Calculated properties

formula  symmetry  functional  calculated smallest direct gap [eV]
cubic perovskite BiAlO₃  -  HSE06  2.994
In4TeSe2S  P3m1  PBE0@PBE  1.574